With r2SCAN, we obtain for Rh2HfGe in I4/mmm a PDOS(EF) of rhodium 4d orbitals per eV per atom of Rh of 0.21, a PDOS(EF) of hafnium 5d orbitals per eV per atom of Hf of 0.20, a PDOS(EF) of germanium 4s orbitals per eV per atom of Ge of 0.007 and a PDOS(EF) of germanium 4p orbitals per eV per atom of Ge of 0.16. With r2SCAN, we obtain for Hf4CoAg in P4/mmm a PDOS(EF) of hafnium 5d orbitals per eV per atom of Hf of 0.51, a PDOS(EF) of cobalt 3d orbitals per eV per atom of Co of 0.41 and a PDOS(EF) of silver 4d orbitals per eV per atom of Ag of 0.038. Calculations on Mg2PdZn5 in I4/mmm with r2SCAN yield a PDOS(EF) of palladium 4d orbitals per eV per atom of Pd of 0.16 and a PDOS(EF) of zinc 3d orbitals per eV per atom of Zn of 0.007. With r2SCAN, we obtain for Co19Si8B4 in C2 a PDOS(EF) of cobalt 3d orbitals per eV per atom of Co of 0.36, a PDOS(EF) of silicon 3p orbitals per eV per atom of Si of 0.12 and a PDOS(EF) of boron 2p orbitals per eV per atom of B of 0.089. Calculations on Y4Cu2AgAl in R-3m with r2SCAN yield a PDOS(EF) of yttrium 4d orbitals per eV per atom of Y of 0.84, a PDOS(EF) of copper 3d orbitals per eV per atom of Cu of 0.12, a PDOS(EF) of silver 4d orbitals per eV per atom of Ag of 0.039 and a PDOS(EF) of aluminum 3p orbitals per eV per atom of Al of 0.46. With r2SCAN, we obtain for Y8Sn5P in I-4 a PDOS(EF) of yttrium 4d orbitals per eV per atom of Y of 0.96, a PDOS(EF) of tin 5s orbitals per eV per atom of Sn of 0.006, a PDOS(EF) of tin 5p orbitals per eV per atom of Sn of 0.077 and a PDOS(EF) of phosphorus 3p orbitals per eV per atom of P of 0.046. Calculations on Mg5Zn in Cm with r2SCAN yield a PDOS(EF) of zinc 3d orbitals per eV per atom of Zn of 0.004. With r2SCAN, we obtain for Sc6CoAg2 in Amm2 a PDOS(EF) of scandium 3d orbitals per eV per atom of Sc of 1.02, a PDOS(EF) of cobalt 3d orbitals per eV per atom of Co of 0.47 and a PDOS(EF) of silver 4d orbitals per eV per atom of Ag of 0.048. With r2SCAN, we obtain for Y3Ag2Ga in P4/mmm a PDOS(EF) of yttrium 4d orbitals per eV per atom of Y of 0.74, a PDOS(EF) of silver 4d orbitals per eV per atom of Ag of 0.052, a PDOS(EF) of gallium 4s orbitals per eV per atom of Ga of 0.027 and a PDOS(EF) of gallium 4p orbitals per eV per atom of Ga of 0.29. With r2SCAN, we obtain for CaNiZn2 in Cmcm a PDOS(EF) of calcium 3d orbitals per eV per atom of Ca of 0.49, a PDOS(EF) of nickel 3d orbitals per eV per atom of Ni of 0.50 and a PDOS(EF) of zinc 3d orbitals per eV per atom of Zn of 0.009. With r2SCAN, we obtain for Pt7ZnBi2P2 in I4/mmm a PDOS(EF) of platinum 5d orbitals per eV per atom of Pt of 0.37, a PDOS(EF) of zinc 3d orbitals per eV per atom of Zn of 0.022, a PDOS(EF) of bismuth 6s orbitals per eV per atom of Bi of 0.050, a PDOS(EF) of bismuth 6p orbitals per eV per atom of Bi of 0.49 and a PDOS(EF) of phosphorus 3p orbitals per eV per atom of P of 0.54. With r2SCAN, we obtain for La2Pt2GeAs in P-6m2 a PDOS(EF) of arsenic 4p orbitals per eV per atom of As of 0.22.